First-principles data

1. C26H42N4 (P-1): r2SCAN+rVV10 elastic stiffness constant C11 15.4 GPa, elastic stiffness constant C12 11.0 GPa, elastic stiffness constant C13 6.4 GPa, elastic stiffness constant C22 17.0 GPa, elastic stiffness constant C23 7.9 GPa, elastic stiffness constant C33 29.8 GPa